Calculations on a Pt dopant on a Mo site in α-molybdenum(IV) telluride with DD-RSH-CAM yield a distance from the Pt atom to its nearest neighbour, Te (charge +1) of 2.66 Å, a displacement of the Pt atom from the lattice site (charge +1) of 0.33 Å, a distance from the Pt atom to its nearest neighbour, Te (charge 0) of 2.66 Å, a displacement of the Pt atom from the lattice site (charge 0) of 0.30 Å, a distance from the Pt atom to its nearest neighbour, Te (charge -1) of 2.66 Å and a displacement of the Pt atom from the lattice site (charge -1) of 0.12 Å.